Within r²SCAN+rVV10, rhombohedral-stacked bilayer BN (Ab Bc from bottom to top) (sites lettered from the bottom, anions in capitals) (remark: not checked against measurements) is found to have a ⟨φ⟩_top − ⟨φ⟩_bottom (layer averages of the electrostatic potential at the atoms) of 112.5 mV and a net electron gain of the top layer from the bottom layer of -3.00 ×10¹² cm⁻².
a parallel bilayer of InSe in AbbA BccB stacking (at -2% biaxial strain, sites lettered from the bottom, anions in capitals) was studied in HSE06 on r²SCAN+rVV10 geometries (remark: not checked against measurements), where its ⟨φ⟩_top − ⟨φ⟩_bottom (layer averages of the electrostatic potential at the atoms) equals -5.5 mV.